Calculations on tetragonal TaCo3Zn2 in P4/mmm, #123 with hybrid DFT (HSE06) (remark: doubtful: the cell isn't fully relaxed) yield a density of states within about 0.2 eV of the Fermi energy of 0.331 states/eV per atom, a spin polarization P close to the Fermi level of 9.41 % and a maximum spin magnetic moment on a single atom of 1.901 Bohr magnetons.
Calculations on monoclinic MoCu2Al in P2/m, #10 with OFR2 yield a density of states within about 0.2 eV of the Fermi energy of 0.497 states/eV per atom and a Fermi-surface average of vF of 3.643 10⁵ m/s.
With SOGGA, we obtain for BaLiCu2 in R3m a density of states within about 0.2 eV of the Fermi energy of 0.655 states/eV per atom, a Fermi-surface average of vF of 3.281 10⁵ m/s, a directionally averaged bare plasma frequency of 3.522 eV, a ħω_p,ab of 3.938 eV, a Drude plasma energy ħω_p along the c axis of 2.489 eV and a (ρλ)_avg over directions of 17.35 10⁻¹⁶ Ω m².
Calculations on tetragonal Zr4CdGa in I422, #97 with hybrid DFT (HSE06) yield a density of states within about 0.2 eV of the Fermi energy of 0.649 states/eV per atom, a G_VRH of 45.66 GPa, a Hill-averaged Young's modulus of 119.5 GPa, an elastic modulus C11 of 162.9 GPa, an elastic modulus C12 of 64.82 GPa and an elastic modulus C13 of 85.49 GPa.
Calculations on tetragonal Ag3BiTe4 in I4/mmm, #139 (cell parameters taken from In3BiTe4) with hybrid DFT (HSE06) (remark: doubtful) yield a density of states within about 0.2 eV of the Fermi energy of 0.634 states/eV per atom.
In experiments on unstrained MnNi3 (Pm-3m), the ordered moment is 3.18 μB (powder, for Mn, ordered, W = 0.905, neutron diffraction). Calculations on Cu3Au-type MnNi3 (uniaxially strained by -2% along [110]) with HSE12s yield a density of states within about 0.2 eV of the Fermi energy of 0.271 states/eV per atom, a spin polarization P close to the Fermi level of -6.70 % and a maximum spin magnetic moment on a single atom of 4.340 Bohr magnetons.
With MS1, we obtain for Sc2PdAl3 in R-3m a density of states within about 0.2 eV of the Fermi energy of 0.653 states/eV per atom.
Calculations on tetragonal Ir2PtNiAl2 in P4mm, #99 with LAK yield a density of states within about 0.2 eV of the Fermi energy of 0.662 states/eV per atom.